Simulation summary

Task: estimate the r2SCAN result for B1 Ba1 Li1 S3 [P2_1/c].
Answer: averaged Li self-IFC 40 N/m, averaged Ba self-IFC 57 N/m, averaged B self-IFC 287 N/m and averaged S self-IFC 149 N/m

Q: What does r2SCAN + spin-orbit coupling give for hole carriers in Cu1 P2 [P2_1/c] (remark: The undoped crystal's own electrons and holes change the coefficient by 10 μV/K or more up to 10¹⁸ per cm³ at 900 K, and the second set's often at heavier doping and lower temperature too. Those values hang on the gap, and on giving electrons and holes the same relaxation time. r2SCAN usually makes a gap too narrow. HSE06 gives these bands a gap of 1.52 eV)?
A: The 600 K Seebeck coefficient when doped to 1e+18 carriers per cubic centimeter is 690 uV/K, the 600 K Seebeck coefficient when doped to 1e+19 carriers per cubic centimeter is 492 uV/K, the 600 K Seebeck coefficient when doped to 1e+20 carriers per cubic centimeter is 297 uV/K and the 600 K Seebeck coefficient when doped to 1e+21 carriers per cubic centimeter is 120 uV/K.

Task: estimate the r2SCAN+rVV10 result for LiBrO4·3H2O [P63mc].
Answer: per-axis rms displacement of Li atoms from equilibrium at 298 K 0.141 Å, per-axis rms displacement of H atoms from equilibrium at 298 K 0.202 Å, per-axis rms displacement of Br atoms from equilibrium at 298 K 0.114 Å and per-axis rms displacement of O atoms from equilibrium at 298 K 0.145 Å

Task: estimate the r2SCAN+rVV10 result for WO(P2O7) [Pnma] (remark: has imaginary modes; without LO-TO splitting).
Answer: highest-frequency Γ mode without LO–TO splitting 1345 1/cm

Task: estimate the PBEsol + spin-orbit coupling result for Au1 Sn1 [Pnma].
Answer: transition temperature T_c calculated with μ* set to 0.10 3.1 K and transition temperature T_c calculated with μ* set to 0.16 1.7 K

Task: estimate the r2SCAN result for wurtzite-stannite Cu2MgSiSe4 (remark: signs depend on the cell's orientation).
Answer: d15 coefficient -2.3 pC/N, d24 coefficient -2.9 pC/N, d31 coefficient -1.7 pC/N, d32 coefficient -1.4 pC/N and d33 coefficient 3.0 pC/N

Task: estimate the r2SCAN + spin-orbit coupling result for electrons in defect chalcopyrite CdAl2Se4 [I-4].
Answer: 300 K Seebeck coefficient when doped to 1e+18 carriers per cubic centimeter -302 uV/K, 300 K Seebeck coefficient when doped to 1e+19 carriers per cubic centimeter -128 uV/K and 300 K Seebeck coefficient when doped to 1e+20 carriers per cubic centimeter -34 uV/K

Task: estimate the HSE06 + spin-orbit coupling result for electron transport in Ag1 Au1 F6 [R-3].
Answer: maximum PF/τ at 300 K 24 ×10¹⁰ W/(m K² s), maximum PF/τ at 600 K 61 ×10¹⁰ W/(m K² s) and maximum PF/τ at 900 K 85 ×10¹⁰ W/(m K² s)

Task: estimate the r2SCAN and r2SCAN+rVV10 result for Cd1 Se3 Zn2 [Cc] (remark: signs depend on the cell's orientation).
Answer: Pockels coefficient r42 1.65 pm/V, Pockels coefficient r51 1.62 pm/V and Pockels coefficient r53 -0.06 pm/V

Task: estimate the r2SCAN result for Au1 In1 S2 [R-3m] (at 600 K).
Answer: v_median of heat carriers along the axis of smallest κ 1.4 km s⁻¹ and median lifetime of the phonons responsible for heat conduction along the hardest heat-flow direction 22 ps

Task: estimate the r2SCAN and r2SCAN+rVV10 result for Ag1 Ga1 Se4 Sn1 [I-4].
Answer: optical permittivity ε_opt 7.60, ε_ion 2.71, refr. index 2.76, linear birefringence 0.048, sub-bandgap reflectance 0.219 and α_e 30.4 Å³ per formula unit

Task: estimate the HSE06 + spin-orbit coupling result for hole carriers in collinsite (Ca2Mg(PO4)2·2H2O).
Answer: 300 K Seebeck coefficient when doped to 1e+18 carriers per cubic centimeter 650 uV/K, 300 K Seebeck coefficient when doped to 1e+19 carriers per cubic centimeter 452 uV/K, 300 K Seebeck coefficient when doped to 1e+20 carriers per cubic centimeter 259 uV/K and 300 K Seebeck coefficient when doped to 1e+21 carriers per cubic centimeter 98 uV/K

Task: estimate the r2SCAN result for B3 Mo1 [R-3m].
Answer: dω_max/dP 5.5 cm-1/GPa, Grueneisen coefficient of the highest-lying vibrational mode 1.59, lowest mode Grüneisen parameter γ_i, excluding modes below 50 cm-1 0.0 and B 277 GPa

Task: estimate the r2SCAN result for Ge1 O4 Zr1 [I4_1/amd] (at 300 K).
Answer: 100 × F_cubic/F_harmonic at classical thermal displacements 13, Γ_4ph as a percentage of Γ_total for heat-carrying phonons 5 and wave-like tunneling share of κ_L in percent 4

Q: What does r2SCAN+rVV10 give for Au1 I4 Li1 [P2_1/c]?
A: The root-mean-square displacement of iodine atoms along a at 298 K is 0.146 Å, the rms vibrational amplitude of I in the b direction at 298 K is 0.164 Å and the rms vibrational amplitude of iodine in the c direction at 298 K is 0.150 Å.

Q: What does HSE06 + spin-orbit coupling give for hole carriers in C5H12CuIN2S [P-1]?
A: The maximum PF/τ at 300 K is 8.1 ×10¹⁰ W/(m K² s), the maximum PF/τ at 600 K is 16 ×10¹⁰ W/(m K² s) and the maximum PF/τ at 900 K is 18 ×10¹⁰ W/(m K² s).

Task: estimate the r2SCAN + spin-orbit coupling result for electron transport in O16 Sn7 Ti1 [Immm].
Answer: 300 K Seebeck coefficient when doped to 1e+18 carriers per cubic centimeter -327 uV/K, 300 K Seebeck coefficient when doped to 1e+19 carriers per cubic centimeter -146 uV/K, 300 K Seebeck coefficient when doped to 1e+20 carriers per cubic centimeter -45 uV/K and 300 K Seebeck coefficient when doped to 1e+21 carriers per cubic centimeter -23 uV/K

Q: What does r2SCAN give for O4 P1 Tl1 Zn1 [P2_1]?
A: The optical permittivity ε_opt is 3.28, the ε_ion is 9.35, the refr. index is 1.81, the linear birefringence is 0.001, the sub-bandgap reflectance is 0.083 and the α_e is 10.8 Å³ per formula unit.

Task: estimate the HSE06 + spin-orbit coupling result for electron transport in thenardite (Na2SO4) [Fddd].
Answer: 900 K Seebeck coefficient when doped to 1e+18 carriers per cubic centimeter -554 uV/K, 900 K Seebeck coefficient when doped to 1e+19 carriers per cubic centimeter -356 uV/K and 900 K Seebeck coefficient when doped to 1e+20 carriers per cubic centimeter -171 uV/K

Task: estimate the r2SCAN and r2SCAN+rVV10 result for Cu2GaAlTe4 [I-4] (remark: signs depend on the cell's orientation).
Answer: ionic Pockels coefficient r41 -0.30 pm/V, ionic Pockels coefficient r63 -0.25 pm/V, ionic Pockels coefficient r51 -0.10 pm/V and ionic Pockels coefficient r13 -0.06 pm/V

Task: estimate the HSE06 + spin-orbit coupling result for hole carriers in Ge [P4_32_12].
Answer: 900 K Seebeck coefficient when doped to 1e+18 carriers per cubic centimeter 507 uV/K, 900 K Seebeck coefficient when doped to 1e+19 carriers per cubic centimeter 490 uV/K, 900 K Seebeck coefficient when doped to 1e+20 carriers per cubic centimeter 298 uV/K and 900 K Seebeck coefficient when doped to 1e+21 carriers per cubic centimeter 126 uV/K

Task: estimate the r2SCAN+U result for Cr1 F1 O4 S1 [P-1] (at 300 K).
Answer: frequency below which phonons contribute 50% of κ_L 84 1/cm and frequency below which phonons contribute 90% of κ_L 338 1/cm

Q: What does r2SCAN give for CuBeGaSe3 [Cm]?
A: The elastic stiffness C46 is -10.1 GPa.

Task: estimate the r2SCAN result for As1 Sc5 Se4 [Immm].
Answer: total e–ph coupling constant 0.63, Σλ_ν/λ for the three lowest phonon branches (ν = 1–3) 22 %, superconducting T_c 3.1 K, anisotropic superconducting transition temperature 3.5 K, McMillan superconducting critical temperature 3.4 K and critical temperature T_c estimated with the Allen–Dynes equation 3.5 K